Simulation summary

Task: estimate the LC-ωPBE-D3(BJ)/SMD//B3LYP-D4 result for the process SiF$_{3}$(NHSiH$_{3}$) + NH$_{3}$ → SiH$_{3}$(NH$_{2}$) + SiF$_{3}$(NH$_{2}$) in the aqueous phase (1 mol dm⁻³ in pure water, undissociated forms, no explicit solvent) (remark: checked against only a few measurements).
Answer: G(products) − G(reactants) at 25 °C 0.6 kJ mol⁻¹

Q: What does PBEsol give for a single Mo adatom on α-cristobalite SiO2(101) with 4.9 Si-H per nm² (unreacted on the surface) (remark: the same calculation in r2SCAN+rVV10 missed its lab check; rests on an intact structure that is metastable against reacting with the surface)?
A: The E$_{bind}$ vs. free atom (> 0 if bound) is 0.12 eV.

Task: estimate the HSE06 result for Y-doped polar orthorhombic ZrO$_{2}$ (Pca2₁) with Y on 12.5% of cation sites and charge-compensating vacancies on 3.12% of O sites (zero pressure, one Zr$_{28}$Y$_{4}$O$_{62}$ SQS) (remark: not checked against measurements; a more distorted form of the stress-free polar phase is lower).
Answer: a-axis lattice constant 5.281 angstrom, unit-cell parameter b 5.098 angstrom and c-axis lattice parameter 5.150 angstrom

Q: What does LAK + Landauer transport give for Ti at the Σ5 (210)[001] symmetric tilt grain boundary in fcc Ir (dopant on Ir site, 6.05 dopant atoms/nm²) (remark: the same calculation in r2SCAN missed its lab check on pure metals' clean boundaries; may not be converged)?
A: The additional specific resistance due to the solute is 0.769 fΩ m², the AR is 1.25 fΩ m², the R̄ is 71.7 % and the Landauer–Büttiker conductance per unit area is 0.5719 ×10¹⁵ S/m².

Task: estimate the ωB97X-D3(BJ) result for gaseous GaEtCl (name: chloro(ethyl)gallium).
Answer: zero-point energy 1.791 eV

Q: What does HSE06 on r²SCAN geometries give for a Ga atom (bonded to 5 O; to 6 O without the defect; 2.75 Å from the defect) at interstitial H (charge -1; as a hydroxyl; nearest metals Ga at 2.2 Å, Zn at 2.3 Å, Ga at 2.7 Å, Ga at 2.7 Å and In at 3.0 Å) in InGaZnO$_{4}$ (amorphous) (remark: such values missed their lab check; a learned potential made the glass; metals trap two of the electrons, and in HSE06 such forms are almost never as stable as charge +1)?
A: The ⁷¹Ga quadrupolar coupling constant C_Q is 15.7 MHz.

Q: What does r²SCAN+rVV10 give for wurtzite AlN in which Mg replaces 6.25% of the cations and 2.08% of the N sites are left vacant for charge compensation (zero pressure, one Al$_{45}$Mg$_{3}$N$_{47}$ SQS)?
A: The Q$_{Bader}$(Al), mean is 2.50 e, the Q$_{Bader}$(Mg), mean is 1.68 e and the Q$_{Bader}$(N), mean is -2.50 e.

Q: What does PBEsol ΔSCF on r²SCAN geometries give for an O atom (bonded to 2 Hf at 2.00 to 2.03 Å and 1 Ti at 2.00 Å; 2.8 Å from the defect's centre; 2.0 Å into the amorphous HfO2 from the electrode's outer plane) at an O vacancy (1.8 Å into the amorphous HfO2 from the electrode's outer plane) in a stack of Ti$_{3}$AlC(001)/amorphous HfO$_{2}$/Ti$_{3}$AlC(001) (remark: atoms' shifts narrowly missed their lab check; one small model of the interface; the stack's own moments are left out)?
A: The O 1s chemical shift relative to the same atom in the absence of the defect is 0.00 eV, the O 1s ΔBE, initial-state part (with defect minus without, same atom) is 0.06 eV and the O 1s chemical shift due to final-state effects, relative to the same atom in the defect-free system is -0.06 eV.